KNaPb2Br6 (R3, rhombohedral) / HISS / computed widest DOS gap near the Fermi level EF 3.734 eV / computed energy gap between occupied and unoccupied states 3.734 eV
CoPO4 (Pnma), Ni substituting for Co, 25% Ni / HISS (remark: not the ground state) / computed widest DOS gap near the Fermi level EF 2.619 eV / computed energy gap between occupied and unoccupied states 2.619 eV / net μ_spin per cell 13 μB / largest on-site spin moment 3.253 μB
CsLiMgS2 (C2/m) / GW (G₀W₀@HSE06) / computed widest DOS gap near the Fermi level EF 5.011 eV / computed energy gap between occupied and unoccupied states 5.011 eV
delafossite AgInO2 (R-3m, rhombohedral), point defect Bi_Ag, 1 in every 7 substituted / MS0 / computed widest DOS gap near the Fermi level EF 0.738 eV / computed energy gap between occupied and unoccupied states 0.000 eV [experiment: undoped AgInO2 (α, delafossite, R-3m): band gap 1.9 eV]
AgCuInGaTe4 (I-4, tetragonal) / TASK / computed widest DOS gap near the Fermi level EF 0.901 eV / computed energy gap between occupied and unoccupied states 0.901 eV
In3Se2S (C2/m, monoclinic), point defect I_S, 1 in every 6 substituted / HSE06+D3(BJ) / computed widest DOS gap near the Fermi level EF 1.047 eV / computed energy gap between occupied and unoccupied states 0.000 eV
HfNb3O6 (R-3, rhombohedral) / DFT (LDA) / computed widest DOS gap near the Fermi level EF 0.945 eV / computed energy gap between occupied and unoccupied states 0.945 eV
K4BeAs2 (R-3m), neutral Be-on-As antisite, 49-atom cell / DFT-HSE06 / computed widest DOS gap near the Fermi level EF 0.900 eV / computed energy gap between occupied and unoccupied states 0.900 eV / net μ_spin per cell 3 μB / largest on-site spin moment 0.415 μB
Si, point defect F_Si, 1 in every 32 substituted / DFT-HSE06 / computed widest DOS gap near the Fermi level EF 0.572 eV / computed energy gap between occupied and unoccupied states 0.572 eV / net μ_spin per cell 1 μB / largest on-site spin moment 0.236 μB [experiment: undoped Si (Fd-3m): band gap 1.11 eV (300 K)]
NiBi2F8, neutral Bi vacancy in a sheet, 33-atom cell / HISS (remark: doubtful) / computed widest DOS gap near the Fermi level EF 3.499 eV
Cd2ZnSSe2 (Pm, monoclinic), neutral point defect V_Cd (site 1 of 4), 48 atoms/cell / DFT-PBEsol / computed widest DOS gap near the Fermi level EF 0.751 eV / computed energy gap between occupied and unoccupied states 0.000 eV
ScOI, two-dimensional structure / DFT (LDA) / computed widest DOS gap near the Fermi level EF 1.811 eV / computed energy gap between occupied and unoccupied states 1.811 eV
SiO2 (Cmc21) / DFT-HSE06 / computed widest DOS gap near the Fermi level EF 7.308 eV / computed energy gap between occupied and unoccupied states 7.308 eV [experiment: SiO2 (α-quartz, P3121): band gap 8.9 eV]
PdSnSe3 (C2/m, monoclinic), neutral point defect V_Sn, 30 atoms/cell / DFT-r2SCAN (remark: doubtful) / computed widest DOS gap near the Fermi level EF 0.422 eV / computed energy gap between occupied and unoccupied states 0.118 eV
PbCdSe2 (P6_3mc, hexagonal) / LAK / computed widest DOS gap near the Fermi level EF 1.605 eV / computed energy gap between occupied and unoccupied states 1.605 eV
Cu2ZrS3, neutral point defect Cu_S (next to 3 Cu and 1 Zr) in a sheet, 36 atoms/cell / r2SCAN+D3(BJ) / computed widest DOS gap near the Fermi level EF 1.070 eV / computed energy gap between occupied and unoccupied states 0.050 eV
NiNbO4 (I4_1md, tetragonal), neutral point defect V_Nb, 36 atoms/cell / DFT-HSE06 / computed widest DOS gap near the Fermi level EF 1.367 eV / computed energy gap between occupied and unoccupied states 1.367 eV / net μ_spin per cell 7 μB / largest on-site spin moment 1.102 μB
Ga6P3As2Sb (Pmm2, orthorhombic) / SCAN+rVV10 / computed widest DOS gap near the Fermi level EF 0.787 eV / computed energy gap between occupied and unoccupied states 0.787 eV
Y3Sc2AlN6 (Cm, monoclinic) / HSEsol / computed widest DOS gap near the Fermi level EF 1.172 eV / computed energy gap between occupied and unoccupied states 1.172 eV
Ga4Al3P7 (Imm2, orthorhombic), neutral point defect V_Al (site 2 of 2), 28 atoms/cell / DFT-r2SCAN (remark: doubtful: the moment doesn't fit the electron count, so bands are partly filled on this k-mesh) / computed widest DOS gap near the Fermi level EF 1.114 eV / computed energy gap between occupied and unoccupied states 0.000 eV
SbTe (P-3m1, trigonal) / r2SCANh (remark: doubtful) / computed widest DOS gap near the Fermi level EF 0.224 eV / computed energy gap between occupied and unoccupied states 0.224 eV
In2AlAsSb2 (Pm), neutral In-on-Al antisite (next to 2 As and 2 Sb), 24-atom cell / DFT-HSE06 / computed widest DOS gap near the Fermi level EF 0.484 eV / computed energy gap between occupied and unoccupied states 0.484 eV
LaCO (C2/m), Y substituting for La, 1 in 8 / B3LYP / computed widest DOS gap near the Fermi level EF 5.005 eV / computed energy gap between occupied and unoccupied states 5.005 eV
Cd4ZnS4Te (I-4m2), Br substituting for S (next to 4 Cd), 1 in 12 / DFT-HSE06 / computed widest DOS gap near the Fermi level EF 1.062 eV / computed energy gap between occupied and unoccupied states 0.000 eV